MoReS₂Te₂ (space group Imm2, No. 44), neutral Te-site vacancy (next to 1 Mo and 2 Re), 24-atom supercell / r²SCAN / average nearest-neighbor outward relaxation at the defect site 0.063 Å / largest displacement of a host atom 0.112 Å